LiLaOTe (P4/nmm) by r²SCAN -> m_e* (∥ ab) 2.1 m0, electron mass parallel to the c-axis 0.64 m0
Sr7Mn7O20 (P2/m, monoclinic) by r2SCAN+U -> m_e* at 16° from c 0.54 m0, effective mass of electrons along the crystallographic b axis 0.83 m0, electron effective mass at 16° from the normal to the bc plane 9.0 m0
Se2S (C2, monoclinic) by r2SCAN+rVV10 -> m_e* at 4° from c 0.22 m0, electron effective mass at 4° from the normal to the bc plane 0.53 m0, effective mass of electrons along the crystallographic b axis 0.69 m0
CaYCuS3 (Pnma, orthorhombic) by r²SCAN -> effective mass of electrons along the crystallographic b axis 0.48 m0, conduction-band effective mass along a 1.4 m0, electron mass parallel to the c-axis 2.2 m0
SrAgIrF6 (P-31c, trigonal) by r²SCAN -> m_e* (∥ ab) 0.60 m0, electron mass parallel to the c-axis 0.64 m0
Sr3GeS4 (Pmm2, orthorhombic) by r2SCAN+rVV10 -> electron mass parallel to the c-axis 0.38 m0, conduction-band effective mass along a 0.60 m0, effective mass of electrons along the crystallographic b axis 20 m0
NaLiNbCl6 (P-31c) by r2SCAN+rVV10 -> m_e* (∥ ab) 3.3 m0, electron mass parallel to the c-axis 13 m0
K3TmBi2S6 (C2/m, monoclinic) by r2SCAN+rVV10 -> conduction-band effective mass along a 0.40 m0, effective mass of electrons along the crystallographic b axis 0.41 m0, electron effective mass perpendicular to the ab plane 18 m0